crystal & symmetry & method & result \\
\hline
KAuTe & Cmcm & r²SCAN+rVV10 & min ω$_{opt}$(Γ) -19 cm⁻¹; highest zone-centre phonon wavenumber with the longitudinal-optical (LO) correction 199 cm⁻¹ \\
CaI$_{3}$(SCN) & P-1, no. 2 & r²SCAN+rVV10 & min ω$_{opt}$(Γ) 18 cm⁻¹; highest zone-centre phonon wavenumber with the longitudinal-optical (LO) correction 2178 cm⁻¹ \\
Tl$_{2}$CdSnTe$_{4}$ (thallium cadmium tin telluride) & I-42m, no. 121 & r²SCAN+rVV10 & min ω$_{opt}$(Γ) 25 cm⁻¹; highest zone-centre phonon wavenumber with the longitudinal-optical (LO) correction 194 cm⁻¹ \\
MgF$_{2}$ (magnesium difluoride) & C2/m, no. 12 & r²SCAN+rVV10 & min ω$_{opt}$(Γ) 34 cm⁻¹; highest zone-centre phonon wavenumber with the longitudinal-optical (LO) correction 633 cm⁻¹ \\
TlAgTe (thallium silver telluride) & Pnma, no. 62 & r²SCAN+rVV10 & min ω$_{opt}$(Γ) 22 cm⁻¹; highest zone-centre phonon wavenumber with the longitudinal-optical (LO) correction 137 cm⁻¹; mean infrared-active phonon frequency 49 cm⁻¹ \\
Sc$_{2}$ZrO$_{5}$ (scandium zirconium oxide) & P-1, no. 2 & LDA & min ω$_{opt}$(Γ) 116 cm⁻¹; highest zone-centre phonon wavenumber with the longitudinal-optical (LO) correction 752 cm⁻¹; mean infrared-active phonon frequency 244 cm⁻¹ \\
tetragonal CsAuCl$_{3}$ perovskite & I4/mmm, no. 139 & r²SCAN+rVV10 & min ω$_{opt}$(Γ) 44 cm⁻¹; highest zone-centre phonon wavenumber with the longitudinal-optical (LO) correction 340 cm⁻¹; mean infrared-active phonon frequency 56 cm⁻¹ \\
Ge$_{2}$P$_{2}$S$_{6}$ & P2$_{1}$/c, no. 14 & r²SCAN+D4 & min ω$_{opt}$(Γ) 55 cm⁻¹; highest zone-centre phonon wavenumber with the longitudinal-optical (LO) correction 616 cm⁻¹; lowest principal static relative permittivity 7.45 \\